Simulation summary

formula, space group, functional, result, lab value
PrIF2, R-3m, r2SCAN+rVV10, density 5.91 g/cm³; energy above competing phases -15 meV/atom, -
Mg6SbAsN2, P4/mmm, r2SCAN+rVV10, density 3.96 g/cm³; energy above competing phases 4 meV/atom; cohesive energy 3.48 eV/atom, -
hexagonal CuSe, P6_3mc, DFT-r2SCAN, density 5.89 g/cm³; energy above competing phases 26 meV/atom; cohesive energy 3.39 eV/atom; states at Fermi level 0.76 per eV per atom, "CuSe (P63/mmc): cohesive energy = 603 kJ/mol (heats of formation); CuSe (klockmannite (α), P63/mmc): density = 5.99 g/cm³"
hexagonal Pr7Ni29Ru6, P-6, DFT-r2SCAN, density 8.96 g/cm³; states at Fermi level 0.896 per eV per atom, -
ZrTi4N5, R-3m, DFT-r2SCAN, density 5.86 g/cm³; cohesive energy 6.74 eV/atom; states at Fermi level 0.412 per eV per atom, -
KGaTiO4, I-4, DFT-r2SCAN, density 2.92 g/cm³; energy above competing phases 48 meV/atom; cohesive energy 5.40 eV/atom, -
monoclinic NdTaO4, P2_1/c, DFT-r2SCAN, density 8.13 g/cm³; energy above competing phases 17 meV/atom, -
cubic LiCu2Al, Fm-3m, DFT-r2SCAN, density 5.39 g/cm³; cohesive energy 3.45 eV/atom; states at Fermi level 0.265 per eV per atom, -
tetragonal Sr2CoScPO3, P4/nmm, DFT-r2SCAN, density 4.83 g/cm³; energy above competing phases -1 meV/atom; cohesive energy 5.64 eV/atom; states at Fermi level 0.11 per eV per atom, -
LaRuGe3, Pm-3n, DFT-r2SCAN, density 7.87 g/cm³; cohesive energy 4.97 eV/atom; states at Fermi level 0.573 per eV per atom, -
Ce15Cu2O32, I4/mmm, r2SCAN+U, density 7.03 g/cm³; energy above competing phases 28 meV/atom, -
W3BC, Cmcm, DFT-r2SCAN, density 16.40 g/cm³; cohesive energy 7.69 eV/atom; states at Fermi level 0.373 per eV per atom, -